{"compound": "Fm-3m barium selenide (100) deposited on Pbca hafnium oxide (001)", "method": "r2SCAN+rVV10", "work of separation [J m-2]": 0.95, "shortest interatomic distance across the interface [Å]": 2.58, "interfacial dipole energy [eV]": -2.09}
{"compound": "Pnma platinum silicide (100) deposited on P6_3cm yttrium indium oxide (11-20)", "method": "r2SCAN+rVV10", "remark": "this method failed a lab check: work of separation", "work of separation [J m-2]": 2.33}
{"compound": "P6_3/mmc lanthanum(0001) deposited on C2/c Ba2ZnO3(001)", "method": "r2SCAN+rVV10", "remark": "this method failed a lab check: work of separation", "work of separation [J m-2]": 1.19}
{"compound": "interface between lanthanum(111) and barium fluoride (111) (fluorite structure)", "method": "r2SCAN+rVV10", "remark": "this method failed a lab check: a work of adhesion's change between two substrates", "work of separation [J m-2]": 0.62, "work of adhesion Wad (at most 2γ_metal) [J m-2]": 0.62, "θc [°]": 106}
{"compound": "interface between magnesium(0001) and W-terminated tungsten carbide (0001) (tungsten carbide structure)", "method": "r2SCAN+rVV10", "work of separation [J m-2]": 2.55, "work of adhesion Wad (at most 2γ_metal) [J m-2]": 1.33, "θc [°]": 0, "interfacial distance [Å]": 2.49}
{"compound": "P-6m2 MoP(10-10) on R3m BaTiO3(11-20)", "method": "r2SCAN+rVV10", "remark": "this method failed a lab check: work of separation", "work of separation [J m-2]": 0.92}
{"compound": "P4_2/mnm magnesium fluoride (110) deposited on P4_2/m palladium sulfide (101)", "method": "r2SCAN+rVV10", "work of separation [J m-2]": 0.62, "shortest interatomic distance across the interface [Å]": 2.26, "interfacial dipole energy [eV]": 0.63}
{"compound": "P63/mcm Hf5Al3N(10-10) on Fm-3m K2Te(110)", "method": "r2SCAN+rVV10", "remark": "this method failed a lab check: work of separation", "work of separation [J m-2]": 0.75}
{"compound": "P-6m2 niobium nitride (10-11) deposited on P6_3/mmc titanium(0001)", "method": "r2SCAN+rVV10", "work of separation [J m-2]": 4.14, "shortest interatomic distance across the interface [Å]": 2.23, "contact potential difference Φ(film) − Φ(substrate) [eV]": -1.01}
{"compound": "Fm-3m lanthanum dihydride (110) deposited on I-42d zinc silicon arsenide (110)", "method": "r2SCAN+rVV10", "remark": "this method failed a lab check: work of separation", "work of separation [J m-2]": 1.76}
{"compound": "interface between platinum(001) and tin dioxide (100) (rutile structure)", "method": "r2SCAN+rVV10", "remark": "this method failed a lab check: a work of adhesion's change between two substrates", "work of separation [J m-2]": 1.46, "work of adhesion Wad (at most 2γ_metal) [J m-2]": 1.46, "θc [°]": 115}
{"compound": "P-4m2 InGaP2(112) [zincblende (110)] deposited on I-42d copper indium sulfide (110), coincidence cell 2", "method": "r2SCAN+rVV10", "work of separation [J m-2]": 1.55, "shortest interatomic distance across the interface [Å]": 2.23, "dipole at the interface [eV]": -0.14}
{"compound": "Cmcm silver copper sulfide (001) deposited on P2_1/c lanthanum oxyorthosilicate (100)", "method": "r2SCAN+rVV10", "work of separation [J m-2]": 1.00, "shortest interatomic distance across the interface [Å]": 1.98, "interfacial dipole energy [eV]": 1.52}
{"compound": "P-4m2 AlGaAs2(001) [zincblende (100)] deposited on P4_2/mnm titanium dioxide (100)", "method": "r2SCAN+rVV10", "work of separation [J m-2]": 0.39, "shortest interatomic distance across the interface [Å]": 1.96, "interfacial dipole energy [eV]": -0.27}
{"compound": "R-3m NaTmS2(10-14) deposited on P-3m1 BaMg2Sb2(0001)", "method": "r2SCAN+rVV10", "work of separation [J m-2]": 0.79, "shortest interatomic distance across the interface [Å]": 2.54, "interfacial dipole energy [eV]": -0.62}
{"compound": "Au(111) on N-ended Ta2N(0001) (ε-Fe2N structure)", "method": "r2SCAN+rVV10", "work of separation [J m-2]": 1.28, "work of adhesion Wad (at most 2γ_metal) [J m-2]": 1.28, "θc [°]": 87, "interfacial distance [Å]": 1.92}
{"compound": "Cmcm chromium monoboride (010) deposited on C2/m alumina(100)", "method": "r2SCAN+rVV10", "remark": "this method failed a lab check: work of separation", "work of separation [J m-2]": 2.48}
{"compound": "I4/mcm pentaniobium trisilicide (110) deposited on Fm-3m silver(111)", "method": "r2SCAN+rVV10", "work of separation [J m-2]": 2.69, "shortest interatomic distance across the interface [Å]": 2.62, "contact potential difference Φ(film) − Φ(substrate) [eV]": -0.45}
{"compound": "Im-3m tungsten(111) deposited on P6_3/mmc cadmium(0001)", "method": "r2SCAN+rVV10", "work of separation [J m-2]": 2.76, "shortest interatomic distance across the interface [Å]": 2.82, "contact potential difference Φ(film) − Φ(substrate) [eV]": 0.29}
{"compound": "interface between scandium trialuminide (111) and zirconium disilicide (001) (C49 structure)", "method": "r2SCAN+rVV10", "work of separation [J m-2]": 2.27, "work of adhesion Wad (at most 2γ_metal) [J m-2]": 2.27, "θc [°]": 59, "interfacial distance [Å]": 2.16}
{"compound": "R-3m Bi2Te3(0001) on Pnma La2TiO5(001)", "method": "r2SCAN+rVV10", "work of separation [J m-2]": 0.32, "shortest interatomic distance across the interface [Å]": 3.29, "interfacial dipole energy [eV]": 0.36}
{"compound": "Imm2 Cu2SnTe3(010) deposited on P4_2/mmc platinum(II) sulfide (100)", "method": "r2SCAN+rVV10", "remark": "this method failed a lab check: work of separation", "work of separation [J m-2]": 1.01}
{"compound": "P4_2/mnm iridium oxide (110) deposited on Cmce Ba5Sb4(100)", "method": "r2SCAN+rVV10", "remark": "this method failed a lab check: work of separation", "work of separation [J m-2]": 2.52}
{"compound": "R-3c Ni3C(01-12) on P63/mmc V2AlC(0001)", "method": "r2SCAN+rVV10", "work of separation [J m-2]": 4.90, "shortest interatomic distance across the interface [Å]": 2.24, "contact potential difference Φ(film) − Φ(substrate) [eV]": 0.00}
{"compound": "interface between bismuth(0001) and yttrium oxyfluoride (0001) (rhombohedral oxyfluoride structure)", "method": "r2SCAN+rVV10", "remark": "this method failed a lab check: a work of adhesion's change between two substrates", "work of separation [J m-2]": 0.24, "work of adhesion Wad (at most 2γ_metal) [J m-2]": 0.24}
{"compound": "P2_1 ditellurium pentoxide (001) deposited on Pnnm tetraindium tritelluride (100)", "method": "r2SCAN+rVV10", "work of separation [J m-2]": 0.97, "shortest interatomic distance across the interface [Å]": 2.09, "interfacial dipole energy [eV]": 1.60}
{"compound": "P6_3/mmc BaAgP(10-10) deposited on I-42m Cu2CdSnTe4(001)", "method": "r2SCAN+rVV10", "work of separation [J m-2]": 0.83, "shortest interatomic distance across the interface [Å]": 2.31, "interfacial dipole energy [eV]": -0.96}
{"compound": "R-3m barium orthovanadate (0001) deposited on P6_3/mmc Al5C3N(0001)", "method": "r2SCAN+rVV10", "work of separation [J m-2]": 0.58, "shortest interatomic distance across the interface [Å]": 1.98, "interfacial dipole energy [eV]": -2.55}
{"compound": "interface between AgMg(110) and silicon carbide (110) (zinc blende structure)", "method": "r2SCAN+rVV10", "remark": "this method failed its lab check", "work of separation [J m-2]": 2.12, "work of adhesion Wad (at most 2γ_metal) [J m-2]": 2.12, "θc [°]": 18}
{"compound": "F-43m gallium antimonide (111)A deposited on P6_3/mmc tungsten disulfide (0001)", "method": "r2SCAN+rVV10", "work of separation [J m-2]": 0.34, "shortest interatomic distance across the interface [Å]": 3.33, "interfacial dipole energy [eV]": -0.29}
{"compound": "I4/mmm Gd2BiO2(001) deposited on F-43m zinc sulfide (100)", "method": "r2SCAN+rVV10", "remark": "this method failed a lab check: work of separation", "work of separation [J m-2]": 2.62}
{"compound": "P6_3/m actinium chloride (10-10) deposited on P6_3/m praseodymium bromide (10-10)", "method": "r2SCAN+rVV10", "work of separation [J m-2]": 0.49, "shortest interatomic distance across the interface [Å]": 3.02, "interfacial dipole energy [eV]": -0.07}